Computed values

hydrogen-passivated Si(100)-2×1 surface with a single H on every dimer atom, Si atom (in SiH2; bonded to 2 H, and to 2 Si of the surface) of reacted SiH2 (inserted into a surface Si-Si bond), surface concentration Γ = 0.85 nm⁻² by r2SCAN ΔSCF on r2SCAN+rVV10 geometries (remark: its lab check passed, but had no case like this; other products may be lower) => BE(Si 2p3/2) relative to E<sub>vac</sub> of the surface prior to adsorption (single-line experimental calibration) 104.45 eV, Si 2p3/2 chemical shift referenced to the substrate's own Si 2p3/2 line 0.60 eV, ΔBE_initial(Si 2p3/2) vs. substrate peak -0.13 eV, relaxation contribution to the Si 2p3/2 chemical shift with respect to the substrate peak 0.73 eV